Si, As–vacancy complex (As_Si–Vac_Si), charge 0, spin 1/2, about Cs symmetry, nucleus: Si with 4 Si at 2.35 to 2.36 Å, 3.83 Å from the atom with the most spin, mean of 2 alike by HSE06 (remark: the isotropic part lacks core polarization) → Si-29 contact hyperfine constant -28.4 MHz, silicon-29 dipolar hyperfine coupling constant (A∥ − A_iso)/2 -4.78 MHz